Calculated properties

With DD-PBE0 on HSE06 geometries, we obtain for a complex of a substitutional silicon impurity at the aluminum site and a substitutional carbon impurity at the oxygen site (Si_Al–C_O) in alpha-alumina [R-3c] (charge +1, spin 1, about C1 symmetry, nucleus: Si with 5 O at 1.78 to 1.92 Å and 1 C at 1.83 Å, part of the defect, 1.83 Å from the atom with the most spin) (remark: the isotropic part lacks core polarization) a ²⁹Si isotropic hyperfine coupling constant of 36.7 MHz and an anisotropic part b of the silicon-29 hyperfine interaction (where A∥ = a + 2b) of -0.62 MHz.
Calculations on a Ge atom (in C6H18Cl2GeSbSi2; bonded to 2 Cl and Sb, and to O of the surface) of the adsorbed product of the step O-GeCl3* + Sb(SiMe3)3 → O-GeCl2(Sb(SiMe3)2)* + SiMe3Cl (earlier: GeCl4 binds at O-H and loses Cl as HCl) on low-cristobalite SiO2 (101) facet terminated by single silanols at 4.9/nm² (at a coverage of 0.61/nm²) with HSE06 ΔSCF on r2SCAN+rVV10 geometries (remark: not checked against measurements; a 3p hole stands in for the 3d one; the product may have lower forms; less sure, as electrons probably drifted into a level that the hole pulls down) yield a germanium 3d5/2 core-electron binding energy shift (ΔCEBE) from Ge bonded to 4 Cl in gaseous GeCl4 of -2.03 eV.
Calculations on a surface Ga atom (bonded to 5 O; 1.8 Å below the adsorbate-free surface's top heavy atom) beside reacted SiH2Cl2 (split into SiH2 (on O) and 2 × Cl (on Ga)) on clean β-Ga2O3(010) slab (at a coverage of 0.73/nm²) with r2SCAN+rVV10 (remark: the surface is metastable, as it has a lower form; other products may be lower) yield a shortest Ga-O bond distance of 1.84 Å and a maximum bond distance r_max(Ga–O) of 2.04 Å.
Calculations on CaNiIn4 [Cmcm] with DFT-PBEsol (remark: not checked against measurements) yield a resistivity–mean free path product for transport along a, constant-λ approximation of 12.0 ×10⁻¹⁶ Ω m², a ρλ along the b axis at constant λ of 20.8 ×10⁻¹⁶ Ω m², a c-axis ρ₀λ figure of merit in the constant-mean-free-path approximation of 16.2 ×10⁻¹⁶ Ω m² and a direction-averaged ρ₀λ product (constant mean free path approximation) of 15.6 ×10⁻¹⁶ Ω m².
Calculations on a Si vacancy near the interface of SiO2 on Si0.5Ge0.5(001) strained to Si (0.9 Å into the Si0.5Ge0.5 from interface 1, at a site bonded to 1 Ge + 2 O + 1 Si, Fermi level at the VBM of Si0.5Ge0.5, against Si) with DFT (r2SCAN) (remark: one site in one model; the defect moves or rebonds away from this site; not converged with the cell's size; not checked against measurements) yield a formation energy (q = 0) of 0.68 eV.
Calculations on an O atom (bonded to 3 In and 1 Zn; to 3 In without the defect; 2.98 Å from the defect) at an O vacancy (charge +2; the missing O was bonded to 3 In and 1 Zn; nearest metals Zn at 2.1 Å, In at 2.2 Å, In at 2.4 Å, In at 2.6 Å and In at 3.5 Å) in a-In–Ga–Zn–O with cation ratio In:Ga:Zn = 2:1:3 with DFT (r2SCAN) (remark: such values missed their lab check; a learned potential made the glass; includes a lasting rearrangement of the glass) yield a ¹⁷O NMR quadrupolar coupling parameter C_Q of 6.39 MHz and an asymmetry parameter η of the electric field gradient tensor of 0.57.
With hybrid DFT (HSE06), we obtain for an O vacancy with 2 N in place of 2 O beside it near the interface of amorphous SiO2 on β-Ga2O3(-201) (1.0 Å on the β-Ga2O3 side of interface 1) (remark: one site in one model) a net magnetic moment (spin only) in charge state +2 of 0.00 μB.
Calculations on a complex of a lithium interstitial defect and a silicon substitutional (Li_i–Si_Ge) in germanium (at the measured lattice, charge +1, C2v symmetry, local vibrational mode: the 2nd highest of 6) with DFT (r2SCAN) yield a harmonic frequency of 387 1/cm, a harmonic frequency calculated in the 64-atom host supercell with one k-point of 398 1/cm and a harmonic frequency with the defect's ²⁸Si replaced by ³⁰Si of 375 1/cm.